Q: What does r2SCAN give for LaPdSn3 (Cmmm, #65)?
A: The crystal density is 7.69 g/cm³.